{"compound": "I4/m Ta4N5(001) on Fm-3m NaF(100), fit 2", "method": "r2SCAN+rVV10", "remark": "this method failed a lab check: work of separation", "work of separation W_sep [J/m2]": 1.35}
{"compound": "Zn(0001) (P6_3/mmc) on a Cu3Au(111) (Pm-3m) substrate", "method": "r2SCAN+rVV10", "work of separation W_sep [J/m2]": 2.45, "shortest interatomic distance across the interface [Å]": 2.60, "work function difference (film minus the substrate) [eV]": -0.779}
{"compound": "CaO(100) (Fm-3m) on an AlP(100) (F-43m) substrate", "method": "r2SCAN+rVV10", "work of separation W_sep [J/m2]": 1.40, "shortest interatomic distance across the interface [Å]": 1.80, "potential step due to the interface dipole [eV]": -3.16}
{"compound": "InAs(110) (F-43m) on a Bi2O2Te(103) (I4/mmm) substrate", "method": "r2SCAN+rVV10", "work of separation W_sep [J/m2]": 0.763, "shortest interatomic distance across the interface [Å]": 2.17, "potential step due to the interface dipole [eV]": 0.215}